1. α-quartz SiO2, O interstitial paired with an O interstitial, charge -1, spin 1/2, about C1 symmetry, nucleus: O with 2 Si at 1.60 to 1.61 Å, 2.63 Å from the atom with the most spin: r2SCAN on HSE06 geometries (remark: in a test radical the isotropic part was over 25% off the all-electron value) isotropic hyperfine parameter a for ¹⁷O -5.64 MHz, ¹⁷O anisotropic hfi parameter (A∥ − a)/2 -1.62 MHz
2. monoclinic HfO2 [#14], Hf interstitial, charge +3, spin 1/2, about C1 symmetry, nucleus: O with 4 Hf at 2.03 to 2.29 Å, 4.29 Å from the atom with the most spin: PBEsol on HSE06 geometries isotropic hyperfine parameter a for ¹⁷O -0.06 MHz, ¹⁷O anisotropic hfi parameter (A∥ − a)/2 -3.38 MHz, ¹⁷O NQCC 1.22 MHz, integrated spin magnetization in the atom's Voronoi volume 0.027 electrons
3. sapphire (Al2O3), H interstitial paired with a Si-on-Al substitution, charge -1, spin 1/2, about C3 symmetry, nucleus: O with 4 Al at 1.85 to 1.98 Å, 3.94 Å from the atom with the most spin, mean of 3 alike: DD-PBE0 on HSE06 geometries isotropic hyperfine parameter a for ¹⁷O -4.27 MHz, ¹⁷O anisotropic hfi parameter (A∥ − a)/2 -0.44 MHz, ¹⁷O NQCC 2.33 MHz, integrated spin magnetization in the atom's Voronoi volume 0.003 electrons
4. monoclinic InGaZnO4 [#10], Zn-on-Ga antisite paired with an Al-on-Ga substitution, Ga and Zn ordered in rows, charge 0, spin 1/2, about Cs symmetry, nucleus: O with 1 Al at 1.84 Å and 2 Zn at 2.09 to 2.10 Å, with the most spin: DD-PBE0 on HSE06 geometries isotropic hyperfine parameter a for ¹⁷O -51.5 MHz, ¹⁷O anisotropic hfi parameter (A∥ − a)/2 -118 MHz, ¹⁷O NQCC -12.4 MHz, integrated spin magnetization in the atom's Voronoi volume 0.765 electrons